Simulation summary

With LAK ΔSCF on r2SCAN geometries, we obtain for an In atom (with a share of the trapped electrons; neighbours O at 2.21, 2.27, 2.40 and 2.50 Å; nearest metal Zn at 2.63 Å; 2.54 Å from the defect) at interstitial H (charge -1; as a hydroxyl; nearest metals In at 2.5 Å, Zn at 2.7 Å, In at 2.7 Å, In at 2.8 Å and Zn at 3.1 Å) in amorphous In-Ga-Zn-O (In:Ga:Zn = 3:1:1) (remark: not checked against measurements; a learned potential made the glass; it may ionize in a larger cell; metals trap two of the electrons, and in HSE06 such forms are almost never as stable as charge +1; without the cell's charged background, about 0.2 eV higher per unit of positive charge) a XPS chemical shift ΔE_b of the In 3d level relative to its mean in the defect-free film of -0.44 eV.

With r2SCAN + T-matrix and Boltzmann transport, we obtain for a F substitutional on O (F_{O}) in ZnO (charge +1, no free-carrier scattering, 1e20 defects/cm³) (remark: this method missed its lab check on dopants that give free carriers; the defect's scattering is probably a little low) a ⟨τ_ph-def⁻¹⟩ at 1.5 THz (IFC perturbation only) of 0.59 ns⁻¹, a ⟨τ_ph-def⁻¹⟩ at 2 THz (IFC perturbation only) of 3.1 ns⁻¹, a ⟨τ_ph-def⁻¹⟩ at 3 THz (IFC perturbation only) of 32 ns⁻¹ and a ⟨τ_ph-def⁻¹⟩ at 4 THz (IFC perturbation only) of 26 ns⁻¹.